## CdCl2-type CdBr2 (R-3m), sheet, 3 layers
MS2 results
electron affinity (EA): 3.89 eV

## Rb2SnF6 (P-3m1), (10-10) surface, 21.4 Å film
DFT-LDA results
electron affinity (EA): 2.67 eV

## ordered Al0.2Sc0.8N (I4/m), (100) surface plane, film 6.9 angstroms in thickness
GGA-PBEsol results
electron affinity (EA): 2.65 eV

## β-silicon nitride, (0001) surface plane, film 4.4 angstroms in thickness
GGA-PBE results
electron affinity (EA): 4.62 eV
experiment: Si3N4 (amorphous): electron affinity = 2.1 eV

## Ga5P2As3 (R3m), (11-20) surface, 3.9 Å film
PBEsol+D3 results
electron affinity (EA): 3.58 eV

## Sc5AlN6 (C2/m), (100) surface plane, film 20.1 angstroms in thickness
PW91 results
electron affinity (EA): 3.31 eV

## BiSbSe3 (R3m), isolated sheet, 1-layer-thick film
DFT-LDA results
electron affinity (EA): 5.18 eV

## MgCdSe2 (P63mc), (10-10) surface, 11.2 Å film
RPBE results
electron affinity (EA): 4.27 eV

## Hg3S2Se (Cm), (010) surface plane, film 12.6 angstroms in thickness
GGA-PBEsol results
electron affinity (EA): 5.04 eV

## ordered Si0.5Sn0.5 (F-43m), (110) surface plane, hydrogen-terminated film, 10.7 Å thick
HSE06@PBE results
electron affinity (EA): 3.31 eV

## MoSeTe (Cm), sheet, 1 layer
HSE06@PBE results
remark: doubtful
electron affinity (EA): 3.01 eV

## bismuth selenide (Bi2Se3) (Pnma), (010) surface plane, film 6.2 angstroms in thickness
GGA-PBEsol results
electron affinity (EA): 3.86 eV

## TiSiC2 (P3m1), (11-20) surface, 4.9 Å film
RPBE results
electron affinity (EA): 3.66 eV

## ordered InTe0.5Se0.5 (P6_3mc), isolated sheet, 2-layer-thick film
HSE06@PBE results
remark: doubtful
electron affinity (EA): 4.05 eV

## Sb3AsN4, isolated sheet
SCAN results
remark: doubtful
electron affinity (EA): 3.06 eV

## Cs2TeI6 (Fm-3m), (111) surface, 6.7 Å film
GGA-PBEsol results
electron affinity (EA): 4.12 eV

## CdHgZnSe3 (P3m1), (11-20) surface plane, film 10.5 angstroms in thickness
PW91 results
electron affinity (EA): 4.53 eV

## wurtzite zinc selenide (P6_3mc), (10-10) surface plane, film 3.5 angstroms in thickness
r2SCAN meta-GGA results
electron affinity (EA): 3.16 eV
experiment: ZnSe (cubic, F-43m): electron affinity = 4.09 eV

## zinc-blende copper(I) chloride, (110) surface plane, film 16.8 angstroms in thickness
r2SCAN meta-GGA results
remark: doubtful: the cells may differ in a second way, such as a distortion that only some of them made, so their differences needn't come from the stated change
electron affinity (EA): 3.87 eV

## beta-Ge3N4 (P63/m), (0001) surface, 4.6 Å film
HSE06@PBE results
electron affinity (EA): 5.46 eV

## Ga2NP (P3m1), (11-20) surface plane, film 3.5 angstroms in thickness
GGA-PBEsol results
electron affinity (EA): 3.25 eV

## SnGeSe3S, isolated sheet
PBE+D3(BJ) results
electron affinity (EA): 5.71 eV

## Na2CdSnTe4 (I-42m), (100) surface plane, film 4.1 angstroms in thickness
GGA-PBEsol results
electron affinity (EA): 4.17 eV

## Si3H, sheet, with Cl for the outermost H
DFT-LDA results
electron affinity (EA): 5.06 eV